Calculated properties

1. lutetium copper oxide (LuCuO2) (P63/mmc, #194): SevenNet-l3i5 (machine-learned potential) c44 12.25 GPa, ν_VRH 0.371
2. strontium stannate (Cmcm, #63), -1.6% uniaxial strain along [100]: HISS calculated E_g 5.25 eV; vs experiment: unstrained SrSnO3 (orthorhombic perovskite, Pnma): band gap = 4.27 eV (indirect)
3. ordered Ti0.5Zr0.5Ni (Amm2, #38): WC DOS within ~0.2 eV of E_F 0.708 states/eV per atom, Fermi-surface average of v_F 2.502 10⁵ m/s
4. YCu4Ga (Cmmm): PBEsol calculated E_g 0.00 eV
5. Ag2 Fe1 S4 Si1 (Fmm2, #42): MACE-MPA-0 (machine-learned potential) cell volume per atom 21.1 Å³/atom
6. InB4NAs4 (R3m): LDA cell volume per atom 13.7 Å³/atom
7. Ti3WPt2 (P4/mmm): MACE-MPA-0 (machine-learned potential) c44 67.35 GPa, ν_VRH 0.352, isotropic aggregate V_P 4.706 km/s, v_t (polycrystal) 2.248 km/s, θ_D from elastic constants 298.8 K
8. ZnCd3S2Te2 (Cm): PET-MAD-S 1.6+D3(BJ) (machine-learned potential) K_0 51 GPa
9. silver oxide (Ag4O3) (I41/amd, #141), on the lattice of Cu4O3: BEEF-vdW DOS within ~0.4 eV of E_F 0.390 states/eV per atom
10. hafnium nickel silicide (HfNi2Si3) (P-4m2, #115): r2SCAN (remark: without LO-TO splitting) highest phonon wavenumber at q = 0 (without LO–TO splitting) 377 cm-1
11. ordered MoSe1.25Te0.75 (P3m1, #156): HSE06 calculated E_g 0.69 eV
12. Hf2Ru intermetallic (P-3m1, #164): HSE06 formation energy per atom -0.36 eV per atom